First-principles data

Formula & Symmetry & System & Method & Remark & Result \\
\hline
CuAl7 & P2/m, monoclinic & Va_Cu[0] defect, aluminum-rich, 32 atoms/cell & DFT-r2SCAN & doubtful: it includes the strain energy of another functional's geometry & formation energy 0.69 eV \\
Bi2Sb2Se3Te3(010) surface & Cm, monoclinic & 4.2 Å slab & DFT-PBE & - & ionization energy 5.16 eV \\
SnPb3Se2S2 & Pmm2, orthorhombic & - & SevenNet-0 (machine-learned potential) & - & B_0 34 GPa \\
Pb2TiNbO6 & P4/mmm, tetragonal & H_i[0] defect, simulation box of 30 atoms & DFT-PBEsol & - & density of states within about 0.4 eV of the Fermi energy 0.195 states/eV per atom \\
Pb2SnSe3 & P-3m1 & neutral Sn vacancy, 24-atom cell & DFT-PBEsol & - & average outward relaxation of the first-neighbor shell around the defect -0.005 angstrom; maximum atomic displacement in the host lattice 0.112 angstrom \\
ordered Hf0.5Ti0.5O2(100) surface & I-4m2, tetragonal & 7.8 Å slab & PET-OMat-S (machine-learned potential) & - & specific surface energy 0.67 J/m^2 \\
NiCuAl(010) surface & Imm2, orthorhombic & 9.8 Å slab & DFT-PBE & - & specific surface energy 1.82 J/m^2 \\
BaSrCl4 & P4/mmm & (101) surface, 12.3 Å film & PET-OMat-S (machine-learned potential) & - & specific surface energy 0.16 J/m^2 \\